AuGaTeSe (Cc); strained cells' stresses (r2SCAN+rVV10); longitudinal modulus used as AMSET input: 53 GPa
LaZnPO (P4/nmm); strained cells' stresses (r2SCAN+rVV10); longitudinal modulus used as AMSET input: 147 GPa
SrPdTeO6 (P312); strained cells' stresses (r2SCAN+rVV10); longitudinal modulus used as AMSET input: 175 GPa
Bi2OS2 (P4/nmm), temperature: 300, carriers: electrons, doping: 19; strained cells' stresses (r2SCAN+rVV10); longitudinal modulus used as AMSET input: 113 GPa
CdGaSbTe (R3m); strained cells' stresses (r2SCAN+rVV10); longitudinal modulus used as AMSET input: 78 GPa
Zn2SiTe4 (I-4), temperature: 600, bands: hse06, carriers: electrons, doping: 19; strained cells' stresses (r2SCAN); longitudinal modulus used as AMSET input: 67 GPa
ZnInAsSe (R3m); strained cells' stresses (r2SCAN+rVV10); longitudinal modulus used as AMSET input: 98 GPa
Zn2OS (I-42d); strained cells' stresses (r2SCAN); longitudinal modulus used as AMSET input: 160 GPa
CuAu-ordered In0.5Al0.5As (P-4m2); strained cells' stresses (r2SCAN+rVV10); longitudinal modulus used as AMSET input: 116 GPa
2H-LiNbSe2 (P6_3/mmc); strained cells' stresses (r2SCAN+rVV10); longitudinal modulus used as AMSET input: 146 GPa
ordered Ga0.875Al0.125As (F-43m); strained cells' stresses (r2SCAN); longitudinal modulus used as AMSET input: 136 GPa
La3BiS6 (R-3); strained cells' stresses (r2SCAN); longitudinal modulus used as AMSET input: 84 GPa
LaCoN3 (C2/m), temperature: 900, carriers: electrons, doping: 19; r2SCAN; longitudinal modulus used as AMSET input: 111 GPa
Ag2BeSnS4 (I-42m); strained cells' stresses (r2SCAN); longitudinal modulus used as AMSET input: 96 GPa
NaCuSe2 (Pnnm); strained cells' stresses (r2SCAN+rVV10); longitudinal modulus used as AMSET input: 55 GPa
BaSrZnP2 (Cmc2_1); strained cells' stresses (r2SCAN+rVV10); longitudinal modulus used as AMSET input: 87 GPa
Mg2InSbN4 (Pc), temperature: 900, bands: hse06, carriers: electrons, doping: 19; strained cells' stresses (r2SCAN); longitudinal modulus used as AMSET input: 214 GPa
MgHg2Se2S (Cmc2_1); strained cells' stresses (r2SCAN+rVV10); longitudinal modulus used as AMSET input: 74 GPa
SrBi2Se4 (R-3m); strained cells' stresses (r2SCAN+rVV10); longitudinal modulus used as AMSET input: 65 GPa
chalcopyrite LiInTe2; strained cells' stresses (r2SCAN+rVV10); longitudinal modulus used as AMSET input: 43 GPa
Na3AlAs2 (Ibam), temperature: 300, carriers: electrons, doping: 19; strained cells' stresses (r2SCAN+rVV10); longitudinal modulus used as AMSET input: 46 GPa
SiTe2 (C2/c); strained cells' stresses (r2SCAN+rVV10); longitudinal modulus used as AMSET input: 39 GPa
Bi4CdTe7 (P-3m1); strained cells' stresses (r2SCAN+rVV10); longitudinal modulus used as AMSET input: 55 GPa
Sb2TeSe2 (C2/m); strained cells' stresses (r2SCAN+rVV10); longitudinal modulus used as AMSET input: 47 GPa